DFT results

## Sc3Hf2Sb3 [P63/mcm]
r²SCAN results
Sc 3d PDOS per atom integrated over occupied states: 2.0
occupied Sc 3d band center relative to the Fermi level: -1.58 eV
Hf 5d PDOS per atom integrated over occupied states: 3.4
occupied Hf 5d band center relative to the Fermi level: -2.17 eV
Sb 5s PDOS per atom integrated over occupied states: 1.5
occupied Sb 5s band center relative to the Fermi level: -10.36 eV

## Cs3LiCr2Br9 [P-3m1]
r²SCAN+U+rVV10 results
me* (DOS): 0.42 mₑ
effective density of states in the conduction band at room temperature: 6.8e+18 cm^-3
energy difference from the first conduction band to the next with the same spin: 0.23 eV
energy distance to the bottom of the conduction band of opposite spin: 2.42 eV
effective mass (holes): 2.1 mₑ
valence-band density-of-states effective mass: 2.6 mₑ

## FeZrF6 [Immm]
r²SCAN+U results
electron effective mass m*: 5.60 mₑ

## Pa3WN7 [C2221]
r²SCAN results
average Bader volume per Pa atom: 16.1 Å3
average Bader volume per W atom: 10.2 Å3
average Bader volume per N atom: 13.0 Å3